DFT results

Q: What does r²SCAN give for tetragonal AlFe₃Sb (I4/m)?
A: The atomic volume is 16.1 Å^3/atom.

Task: estimate the r²SCAN result for rhombohedral GaO₆Sc₃ (R3̄).
Answer: mass density 4.39 g/cm³, energy above the convex hull of competing phases 11 meV atom⁻¹ and energy of cohesion 6.60 eV/atom

Task: estimate the HSEsol result for tetragonal In₂S₂Se (I4₁md).
Answer: atomic volume 30.4 Å^3/atom

Q: What does r²SCAN give for cubic Be₄PdZn (F4̄3m)?
A: The atomic volume is 9.7 Å^3/atom.